With r2SCAN+rVV10, we obtain for a Sn atom (bonded to 4 N) of intact adsorbed Sn(NMe2)4 on clean TiN(100) slab (surface coverage 0.86 nm⁻²) (remark: at best metastable, as a reacted form is lower) a shortest Sn–N bond length of 2.02 Å, a longest Sn-N bond distance of 2.12 Å and a height along the surface normal, measured from the adsorbate-free slab's topmost heavy atom of 3.9 Å. Calculations on a Sn atom (in C4H12N2Sn; bonded to 2 N, and to 2 O of the surface) of the adsorbed product of the step O-H* + O-Sn(NMe2)3* → (O)2Sn(NMe2)2* + HNMe2 (earlier: Sn(NMe2)4 binds at O-H and loses NMe2 as HNMe2) on rutile SnO2(110) hydroxylated to 4.7 terminal OH and 4.7 bridging OH per nm² (surface coverage 0.78 nm⁻²) with r2SCAN+rVV10 (remark: the product may have lower forms) yield a shortest Sn–N bond length of 2.01 Å, a longest Sn-N bond distance of 2.09 Å, a closest Sn–O contact distance to the surface of 1.93 Å, a longest Sn–O bond length to the surface of 2.02 Å and a height along the surface normal, measured from the adsorbate-free slab's topmost heavy atom of 0.8 Å.